When CsCl-type PdIn (+3% isotropic strain within the (001) plane) is calculated with PET-MAD-S 1.6 (machine-learned potential), the energy relative to the unstrained structure is 4.788 meV/atom and the mean in-plane stress (negative in compression) is 1.680 GPa.

We ran MACE-MPA-0 (machine-learned potential) on CdCoO2 (P-4m2) (+1% uniaxial strain along [110], other dimensions held) and found that its energy relative to the unstrained structure is 0.583 meV/atom and its σ (uniaxial, tension positive) is 1.286 GPa.

When InGaN2 (P3m1) (-1.5% uniaxial strain along [11-20], other dimensions held) is calculated with MACE-MPA-0 (machine-learned potential), the energy relative to the unstrained structure is 1.888 meV/atom and the σ (uniaxial, tension positive) is -2.948 GPa.

When W3MoS3Se5 (P3m1) (-3.6% biaxial strain in the (0001) plane, other dimensions held) is calculated with CHGNet 0.3.0+D3(BJ) (machine-learned potential), the energy relative to the unstrained structure is 34.62 meV/atom and the mean in-plane stress (negative in compression) is -8.119 GPa.

We ran PET-OMat-S (machine-learned potential) on NiCuAl (I4mm) (+2% isotropic strain within the (100) plane) and found that its energy relative to the unstrained structure is 1.742 meV/atom and its mean in-plane stress (negative in compression) is 1.393 GPa.

When a sheet of GaSe (+2.4% biaxial strain in its plane) is calculated with GGA-PBEsol, the energy relative to the unstrained structure is 8.640 meV/atom and the average in-plane stress (tensile positive) is 2.020 N/m.

When CuIn5S4Se4 (Cmm2) (-3% [010] uniaxial strain) is calculated with PET-OMat-S+D3(BJ) (machine-learned potential), the energy relative to the unstrained structure is 3.504 meV/atom and the σ (uniaxial, tension positive) is -1.510 GPa.

We ran SevenNet-0 (machine-learned potential) on GeSi2N4 (R3m) (+3.6% isotropic strain within the (11-20) plane) and found that its energy relative to the unstrained structure is 43.25 meV/atom and its mean in-plane stress (negative in compression) is 19.43 GPa.

We ran PET-OMat-S+D3(BJ) (machine-learned potential) on orthorhombic MgGeN2 (Pna21) (-2% isotropic strain within the (001) plane) and found that its energy relative to the unstrained structure is 10.31 meV/atom and its mean in-plane stress (negative in compression) is -7.264 GPa.

We ran MACE-MPA-0 (machine-learned potential) on ZrSb2 (Fddd) (-2.25% biaxial strain in (100), no Poisson relaxation) and found that its energy relative to the unstrained structure is 18.50 meV/atom and its mean in-plane stress (negative in compression) is -6.186 GPa.

We ran rev-vdW-DF2 on CdI2-type HfSe2 (-1% [11-20] uniaxial strain) and found that its energy relative to the unstrained structure is 0.943 meV/atom and its σ (uniaxial, tension positive) is -1.224 GPa.

We ran MACE-MPA-0+D3(BJ) (machine-learned potential) on MgH4ZnO4 (P2/m) (-1.2% isotropic strain within the (100) plane) and found that its energy relative to the unstrained structure is 1.462 meV/atom and its mean in-plane stress (negative in compression) is -2.471 GPa.